DFT results

Hf (0001)–In2O3 (110) (bixbyite type) interface
functional: r²SCAN+rVV10 with HSE06 band edges
remark: the interface didn't stay intact
E_c − E_F at the interface: -0.71 eV

ScPt3 on top of ZnTe (001)
functional: r²SCAN with HSE06 band edges
remark: this method failed its lab check
E_c − E_F at the interface: 1.33 eV
E_F − E_v at the interface: 0.63 eV

hexagonal PtSn (10-10)/fluorite CaF2 (111)
functional: r²SCAN+rVV10 with HSE06 band edges
remark: this method failed a lab check: a barrier's change between two metals on one substrate
E_c − E_F at the interface: 3.58 eV
E_F − E_v at the interface: 5.92 eV

Te substituting for As at the Al(001)/GaAs(001) interface, As-terminated, 1.56×10¹⁴ per cm²
functional: HSE06
remark: an idealized interface; the same calculation in r2SCAN failed its lab check on Si and Ge
Schottky barrier height for electrons: 0.35 eV
φ_B,p: 1.00 eV